Within r²SCAN, Sn3SiO8 (C2/m) is found to have a hole mass (harmonic mean over directions) of 1.507 m_e. Within GGA-PBE, AuCuI2 (P3m1) is found to have a hole mass (harmonic mean over directions) of 0.217 m_e. Within GFN1-xTB (tight binding), a nanosheet of Mo2S3Se (in-plane ε_xx = ε_yy = +2%) is found to have a hole mass (harmonic mean over directions) of 1.149 m_e, an energy relative to the unstrained cell of 7.957 meV/atom and a mean in-plane stress, positive in tension of 1.956 N/m. In experiments on unstrained Se (trigonal, P3121), the hole mass is 1.4 m_e (density-of-states). Within rev-vdW-DF2, t-Se ([11-20] axis strained uniaxially by -1.5%) (remark: doubtful: it relaxed to a cell whose proportions differ from the given one's by over 8%) is found to have a hole mass (harmonic mean over directions) of 0.247 m_e, an energy relative to the unstrained cell of 0.461 meV/atom and a uniaxial stress, positive in tension of -0.342 GPa. W4S7Se (P3m1) (+0.5% (0001) biaxial strain) was studied in PBE+D3(BJ), where its hole mass (harmonic mean over directions) equals 0.775 m_e, its energy relative to the unstrained cell equals 0.752 meV/atom and its mean in-plane stress, positive in tension equals 1.464 GPa. Cd5S3Te2 (I-4m2) was studied in PBEsol+D3(BJ), where its hole mass (harmonic mean over directions) equals 0.218 m_e. Experimentally, unstrained SiC (4H, P63mc) has a hole mass of 1 m_e (300 K). Within r²SCAN, 4H-SiC (P63mc) (-3.6% biaxial (0001) strain at constant perpendicular cell length) is found to have a hole mass (harmonic mean over directions) of 0.706 m_e. GaBN2 (P3m1) was studied in WC, where its hole mass (harmonic mean over directions) equals 0.677 m_e. Within GGA-PBE, Li2MnV3O8 (R3m) (-0.5% uniaxial strain along [0001]) (remark: doubtful: the gap is so narrow that the bands may be inverted) is found to have a hole mass (harmonic mean over directions) of 2.273 m_e. GeSi3 (Cm) was studied in GFN1-xTB (tight binding), where its hole mass (harmonic mean over directions) equals 0.257 m_e. Within r2SCAN+rVV10, orthorhombic MgGeN2 (-1% (001) biaxial strain) is found to have a hole mass (harmonic mean over directions) of 0.636 m_e. rhombohedral CsGeI3 was studied in LDA, where its hole mass (harmonic mean over directions) equals 0.063 m_e.